Calculations on alpha-NaVO2 (temperature: 300) with Boltzmann equation in r2SCAN+U yield a mean width of the phonons, as a share of their frequency, in r2SCAN+U at 300 K of 2.0 % and a share of the lattice thermal conductivity that is tunnelling between modes at 300 K by the Boltzmann equation in r2SCAN+U of 2.23 %.
With Meep, on r2SCAN+rVV10 with the gap of HSE06, we obtain for trigonal ScHfIrPtSb2 (space group P3m1) a wire-grid extinction ratio at 248 nm of 41.9 dB and a wire-grid transmittance at 248 nm of 40 %.
Calculations on RhP2 (space group Pbca) with HSE06 yield a theoretical least direct gap of 1.03 eV.
With r2SCAN, we obtain for Li3Pt4Al (space group Im-3m) a volume of 12.9 Å³ per atom.
With r2SCANh, we obtain for monoclinic Zn3TeS2 (space group Cc) a net magnetic moment of 0.00 μB per atom.
Calculations on trigonal Pt3Ga2Al4 (space group P-3m1) with r2SCAN yield a formation energy of -0.86 eV per atom.
Calculations on the monoclinic Na2BiSbSe4(100) surface (space group P21/m) with r2SCAN (remark: perhaps lowered by a distortion) yield a surface energy of 0.29 J/m².
With r2SCAN+rVV10, we obtain for rhombohedral KCd4P3 (space group R-3m) a formation energy of -0.29 eV per atom.
With HSE06, we obtain for cubic Be4WO7 (space group F-43m) (temperature: 300) a lattice thermal conductivity along c at 300 K by the Boltzmann equation in HSE06 of 40.30 W/(m K).
With r2SCAN, we obtain for orthorhombic AlGe2As (space group Pmm2) a net magnetic moment of 0.00 μB per atom.
Calculations on orthorhombic CaPt3O6 (space group Immm) with r2SCAN yield a volume of 11.3 Å³ per atom.
With PBEsol, we obtain for tetragonal B5CN4 (space group I-4) a volume of 6.0 Å³ per atom.
With r2SCAN+rVV10, we obtain for rhombohedral Bi2OF4 (space group R-3m) a bulk modulus of 84 GPa.
Calculations on tetragonal AuGaTe2 (space group P42/mbc) with r2SCAN+rVV10 yield a formation energy of -0.19 eV per atom.
Calculations on Pd6Ag2P (space group Fm-3m) with r2SCAN yield a shear modulus of 27 GPa and a Young's modulus of 78 GPa.
With r2SCAN, we obtain for rhombohedral NiVO3 (space group R3c) a density of 5.44 g/cm³, an energy above competing phases of 46 meV/atom and a cohesive energy of 5.58 eV/atom.
With r2SCAN, we obtain for tetragonal LiAlSiS4 (space group I-4) a reflectance at 58.4 nm by TDDFT of 9.1 %, a reflectance at 30.4 nm by TDDFT of 0.20 %, a depth of absorption at 58.4 nm by TDDFT of 21.7 nm, a depth of absorption at 30.4 nm by TDDFT of 389.5 nm and a depth of absorption at 30.4 nm over that at 58.4 nm of 17.9.
With r2SCAN, we obtain for orthorhombic CdZn2Sb3 (space group Pnnm) a net magnetic moment of 0.00 μB per atom.
Calculations on cubic Ba3GeO (space group Pm-3m) (temperature: 300, bands: hse06) with derived from Boltzmann transport at a constant relaxation time (r2SCAN's bands fitted to HSE06's, with spin-orbit coupling), and from Boltzmann transport with scattering in proportion to the density of states (r2SCAN's bands fitted to HSE06's, with spin-orbit coupling) yield a Seebeck coefficient without doping at 300 K on which both models agree of 0.0 μV/K.
Calculations on cubic Ti3Co2Cd (space group Fd-3m) with r2SCAN yield a volume of 15.1 Å³ per atom.
Calculations on molybdenite (MoS2) (space group P63/mmc) with r2SCAN+D4 yield a formation energy of -0.99 eV per atom. Experiment gives it a formation enthalpy of -275.4 kJ/mol, or -0.9514 eV/atom (298 K).
Calculations on fcc Ga with r2SCAN yield a net magnetic moment of 0.00 μB per atom.
Calculations on HgZn3Sb8 (space group P21) (temperature: 600, bands: hse06, carriers: holes, doping: 19) with AMSET without the carriers' screening of phonons (r2SCAN's bands fitted to HSE06's, with spin-orbit coupling) yield a rate at which polar phonons scatter holes in the pure crystal at 600 K of 25.6 per ps and a Seebeck coefficient with 10¹⁹ holes per cm³ at 600 K by AMSET of 352 μV/K.
With r2SCAN, we obtain for delafossite AgInO2 a static dielectric constant of 8.5.